r²SCAN run on EuO(OH) in P21/m finished: per-atom electron population of the occupied H(1s) states = 0.3, occupied H 1s band centre relative to the VBM = -6.32 eV
r²SCAN run on Ga4LaMn in Pmma, No. 51 finished: per-atom electron population of the occupied La(5d) states = 2.3, centre of gravity of the occupied La 5d states with respect to the Fermi energy = -2.49 eV, per-atom electron population of the occupied La(4f) states = 0.2, centre of gravity of the occupied La 4f states with respect to the Fermi energy = -1.42 eV, per-atom electron population of the occupied Mn(3d) states = 5.8, centre of gravity of the occupied Mn 3d states with respect to the Fermi energy = -2.49 eV
r2SCAN+rVV10 run on La4Pd3Sb8 in P-4m2, No. 115 finished: per-atom electron population of the occupied La(5d) states = 2.2, centre of gravity of the occupied La 5d states with respect to the Fermi energy = -2.39 eV, per-atom electron population of the occupied La(4f) states = 0.2, centre of gravity of the occupied La 4f states with respect to the Fermi energy = -1.57 eV, per-atom electron population of the occupied Pd(4d) states = 9.3, centre of gravity of the occupied Pd 4d states with respect to the Fermi energy = -3.30 eV
r²SCAN run on CuF6Mg in R-3, No. 148 finished: per-atom electron population of the occupied Cu(3d) states = 8.5, occupied Cu 3d band centre relative to the VBM = -4.10 eV, per-atom electron population of the occupied F(2p) states = 5.6, occupied F 2p band centre relative to the VBM = -1.97 eV
r²SCAN run on AlAu2Y in P63/mmc, No. 194 finished: per-atom electron population of the occupied Y(4d) states = 2.1, centre of gravity of the occupied Y 4d states with respect to the Fermi energy = -3.03 eV, per-atom electron population of the occupied Au(5d) states = 9.6, centre of gravity of the occupied Au 5d states with respect to the Fermi energy = -5.44 eV, per-atom electron population of the occupied Al(3p) states = 2.5, centre of gravity of the occupied Al 3p states with respect to the Fermi energy = -3.33 eV
r2SCAN+U run on F6NaTlU in P-31c, No. 163 finished: per-atom electron population of the occupied Tl(6s) states = 1.9, occupied Tl 6s band centre relative to the VBM = -3.87 eV, per-atom electron population of the occupied Tl(6p) states = 0.3, occupied Tl 6p band centre relative to the VBM = -5.31 eV, per-atom electron population of the occupied U(6d) states = 1.2, occupied U 6d band centre relative to the VBM = -5.73 eV
r2SCAN+U run on Ba2F9FrNi2 in R3m, No. 160 finished: per-atom electron population of the occupied Ba(5p) states = 6.0, occupied Ba 5p band centre relative to the VBM = -10.04 eV, per-atom electron population of the occupied Ni(3d) states = 8.2, occupied Ni 3d band centre relative to the VBM = -1.63 eV, per-atom electron population of the occupied F(2p) states = 5.8, occupied F 2p band centre relative to the VBM = -2.42 eV
r²SCAN run on O8Sn3Sr2 in C2/m, No. 12 finished: per-atom electron population of the occupied Sn(5s) states = 0.7, occupied Sn 5s band centre relative to the VBM = -5.70 eV, per-atom electron population of the occupied Sn(5p) states = 0.9, occupied Sn 5p band centre relative to the VBM = -3.14 eV, per-atom electron population of the occupied O(2p) states = 5.1, occupied O 2p band centre relative to the VBM = -1.64 eV
r²SCAN run on As3LiPd4Sr2 in P-4m2, No. 115 finished: per-atom electron population of the occupied Pd(4d) states = 9.4, centre of gravity of the occupied Pd 4d states with respect to the Fermi energy = -3.24 eV, per-atom electron population of the occupied As(4s) states = 1.7, centre of gravity of the occupied As 4s states with respect to the Fermi energy = -11.47 eV, per-atom electron population of the occupied As(4p) states = 4.0, centre of gravity of the occupied As 4p states with respect to the Fermi energy = -3.47 eV
r²SCAN run on Al2GaO12P3 in C2, No. 5 finished: per-atom electron population of the occupied Ga(4s) states = 0.5, occupied Ga 4s band centre relative to the VBM = -7.18 eV, per-atom electron population of the occupied Ga(4p) states = 0.8, occupied Ga 4p band centre relative to the VBM = -4.37 eV, per-atom electron population of the occupied Al(3p) states = 0.7, occupied Al 3p band centre relative to the VBM = -4.32 eV
r2SCAN+rVV10 run on C6H6N4S4 in C2/c, No. 15 finished: per-atom electron population of the occupied S(3p) states = 3.8, occupied S 3p band centre relative to the VBM = -3.28 eV
r²SCAN run on Cu6Si2Zr in P4/mmm, No. 123 finished: per-atom electron population of the occupied Zr(4d) states = 3.3, centre of gravity of the occupied Zr 4d states with respect to the Fermi energy = -2.70 eV, per-atom electron population of the occupied Cu(3d) states = 9.7, centre of gravity of the occupied Cu 3d states with respect to the Fermi energy = -3.41 eV, per-atom electron population of the occupied Si(3p) states = 3.2, centre of gravity of the occupied Si 3p states with respect to the Fermi energy = -4.39 eV
r2SCAN+rVV10 run on Ce2K3Se6Tl in C2/m, No. 12 finished: per-atom electron population of the occupied Ce(4f) states = 1.0, occupied Ce 4f band centre relative to the VBM = -1.06 eV, per-atom electron population of the occupied Se(4p) states = 4.7, occupied Se 4p band centre relative to the VBM = -1.71 eV
r²SCAN run on In5Pd6Sn in Cmmm, No. 65 finished: per-atom electron population of the occupied Pd(4d) states = 9.4, centre of gravity of the occupied Pd 4d states with respect to the Fermi energy = -3.35 eV, per-atom electron population of the occupied In(5s) states = 1.0, centre of gravity of the occupied In 5s states with respect to the Fermi energy = -6.64 eV, per-atom electron population of the occupied In(5p) states = 2.1, centre of gravity of the occupied In 5p states with respect to the Fermi energy = -3.95 eV
r²SCAN run on BaCaIn2Pd2 in P-3m1, No. 164 finished: per-atom electron population of the occupied In(5p) states = 2.4, centre of gravity of the occupied In 5p states with respect to the Fermi energy = -2.00 eV
r²SCAN run on Au3La2Sr in P4/mmm, No. 123 finished: per-atom electron population of the occupied La(5d) states = 2.3, centre of gravity of the occupied La 5d states with respect to the Fermi energy = -2.44 eV, per-atom electron population of the occupied La(4f) states = 0.2, centre of gravity of the occupied La 4f states with respect to the Fermi energy = -2.27 eV, per-atom electron population of the occupied Au(5d) states = 9.6, centre of gravity of the occupied Au 5d states with respect to the Fermi energy = -4.78 eV
r²SCAN run on YVO4 in I41/amd finished: per-atom electron population of the occupied Y(4d) states = 1.1, occupied Y 4d band centre relative to the VBM = -2.56 eV, per-atom electron population of the occupied V(3d) states = 2.9, occupied V 3d band centre relative to the VBM = -3.02 eV, per-atom electron population of the occupied O(2p) states = 4.8, occupied O 2p band centre relative to the VBM = -1.94 eV
r2SCAN+rVV10 run on PRb5Te in P4/mmm, No. 123 finished: per-atom electron population of the occupied Rb(4p) states = 6.0, occupied Rb 4p band centre relative to the VBM = -12.58 eV, per-atom electron population of the occupied P(3p) states = 4.8, occupied P 3p band centre relative to the VBM = -0.46 eV, per-atom electron population of the occupied Te(5s) states = 1.9, occupied Te 5s band centre relative to the VBM = -10.67 eV
r²SCAN run on VSbS2 in C2/c finished: per-atom electron population of the occupied S(3p) states = 4.7, centre of gravity of the occupied S 3p states with respect to the Fermi energy = -3.70 eV
r2SCAN+rVV10 run on LaPTeY in R3m, No. 160 finished: per-atom electron population of the occupied Te(5s) states = 1.6, centre of gravity of the occupied Te 5s states with respect to the Fermi energy = -11.67 eV, per-atom electron population of the occupied Te(5p) states = 4.5, centre of gravity of the occupied Te 5p states with respect to the Fermi energy = -3.26 eV
r²SCAN run on ordered FeGa0.5Al0.5 in Pmmm, No. 47 finished: per-atom electron population of the occupied Al(3p) states = 2.4, centre of gravity of the occupied Al 3p states with respect to the Fermi energy = -4.18 eV
r2SCAN+rVV10 run on Ce2K3S6Sr in C2/m, No. 12 finished: per-atom electron population of the occupied K(3p) states = 6.0, centre of gravity of the occupied K 3p states with respect to the Fermi energy = -13.71 eV, per-atom electron population of the occupied Ce(5d) states = 2.0, per-atom electron population of the occupied Ce(4f) states = 1.1, centre of gravity of the occupied Ce 4f states with respect to the Fermi energy = -0.88 eV, per-atom electron population of the occupied S(3p) states = 4.9
r²SCAN run on Al3Cu4La2Zn in P-4m2, No. 115 finished: per-atom electron population of the occupied La(5d) states = 2.4, centre of gravity of the occupied La 5d states with respect to the Fermi energy = -2.12 eV, per-atom electron population of the occupied La(4f) states = 0.1, centre of gravity of the occupied La 4f states with respect to the Fermi energy = -1.72 eV, per-atom electron population of the occupied Cu(3d) states = 9.7, centre of gravity of the occupied Cu 3d states with respect to the Fermi energy = -3.29 eV
r²SCAN run on La2PtSi in Amm2, No. 38 finished: per-atom electron population of the occupied La(5d) states = 2.1, centre of gravity of the occupied La 5d states with respect to the Fermi energy = -2.21 eV, per-atom electron population of the occupied La(4f) states = 0.2, centre of gravity of the occupied La 4f states with respect to the Fermi energy = -1.73 eV, per-atom electron population of the occupied Pt(5d) states = 8.9, centre of gravity of the occupied Pt 5d states with respect to the Fermi energy = -3.50 eV
r²SCAN run on Mg3RhCu2In3 in P-62m finished: per-atom electron population of the occupied Rh(4d) states = 8.8, centre of gravity of the occupied Rh 4d states with respect to the Fermi energy = -2.17 eV, per-atom electron population of the occupied Cu(3d) states = 9.8, centre of gravity of the occupied Cu 3d states with respect to the Fermi energy = -3.17 eV, per-atom electron population of the occupied In(5s) states = 1.4, centre of gravity of the occupied In 5s states with respect to the Fermi energy = -5.71 eV
r2SCAN+U run on BaNaO4U in I4mm, No. 107 finished: per-atom electron population of the occupied Ba(5p) states = 5.9, occupied Ba 5p band centre relative to the VBM = -12.13 eV, per-atom electron population of the occupied U(6d) states = 1.7, occupied U 6d band centre relative to the VBM = -4.05 eV, per-atom electron population of the occupied U(5f) states = 2.6, occupied U 5f band centre relative to the VBM = -1.63 eV
r²SCAN run on AlPSi in R3m, No. 160 finished: per-atom electron population of the occupied Al(3p) states = 1.8, per-atom electron population of the occupied Si(3p) states = 2.8, occupied Si 3p band centre relative to the VBM = -3.24 eV, per-atom electron population of the occupied P(3p) states = 3.9, occupied P 3p band centre relative to the VBM = -3.25 eV
r2SCAN+rVV10 run on C13H21NaO4 in P1, No. 1 finished: per-atom electron population of the occupied H(1s) states = 0.7, occupied H 1s band centre relative to the VBM = -5.10 eV, per-atom electron population of the occupied C(2p) states = 2.9, occupied C 2p band centre relative to the VBM = -4.27 eV, per-atom electron population of the occupied O(2p) states = 4.9, occupied O 2p band centre relative to the VBM = -3.40 eV
r²SCAN run on Te3V2 in P21/m, No. 11 finished: per-atom electron population of the occupied V(3d) states = 3.8, centre of gravity of the occupied V 3d states with respect to the Fermi energy = -1.78 eV, per-atom electron population of the occupied Te(5s) states = 1.8, centre of gravity of the occupied Te 5s states with respect to the Fermi energy = -11.47 eV, per-atom electron population of the occupied Te(5p) states = 4.5, centre of gravity of the occupied Te 5p states with respect to the Fermi energy = -3.13 eV
r2SCAN+rVV10 run on BaSbSc in I4/mmm, No. 139 finished: per-atom electron population of the occupied Sb(5p) states = 4.5, centre of gravity of the occupied Sb 5p states with respect to the Fermi energy = -2.81 eV
r²SCAN run on Cd2GaO4Rb in I-42m, No. 121 finished: per-atom electron population of the occupied Rb(4p) states = 5.9, occupied Rb 4p band centre relative to the VBM = -8.82 eV, per-atom electron population of the occupied Cd(4d) states = 9.9, occupied Cd 4d band centre relative to the VBM = -6.62 eV, per-atom electron population of the occupied Ga(4s) states = 0.5, occupied Ga 4s band centre relative to the VBM = -4.61 eV
r²SCAN run on AsCrTi in P-62m, No. 189 finished: per-atom electron population of the occupied As(4p) states = 3.9, centre of gravity of the occupied As 4p states with respect to the Fermi energy = -4.83 eV